## Hf4MgTe8 in R-3m, no. 166
r2SCAN+rVV10 results
states at the Fermi level: 0.38 per eV per atom

## AlRuHfSc in P4mm, no. 99
r2SCAN meta-GGA results
states at the Fermi level: 0.33 per eV per atom